DFT results

DFT (r2SCAN) gives Pd3Au (Pmmn) a 4d orbital population per Pd atom (occupied states) of 9.3, an occupied Pd 4d band center relative to the Fermi level of -2.23 eV, a 5d orbital population per Au atom (occupied states) of 9.7 and an occupied Au 5d band center relative to the Fermi level of -3.88 eV.

DFT (r2SCAN) predicts that VFeRuGa (F-43m, No. 216) has a V 3d partial density of states at the Fermi level per eV per V atom of 0.19, a Fe 3d partial density of states at the Fermi level per eV per Fe atom of 0.084, a Ru 4d partial density of states at the Fermi level per eV per Ru atom of 0.044, a Ga 4s partial density of states at the Fermi level per eV per Ga atom of 0.00 and a Ga 4p partial density of states at the Fermi level per eV per Ga atom of 0.007.

DFT (r2SCAN) gives the 237Np Mössbauer spectrum of Rb2NpBr4Cl2 (C2/m) a Np isomer shift relative to NpAl2 of -3 mm/s.

DFT (r2SCAN) predicts that Nb2RuAu (P4/mmm, No. 123) has a Nb 4d partial density of states at the Fermi level per eV per Nb atom of 0.84, a Ru 4d partial density of states at the Fermi level per eV per Ru atom of 0.61 and an Au 5d partial density of states at the Fermi level per eV per Au atom of 0.10.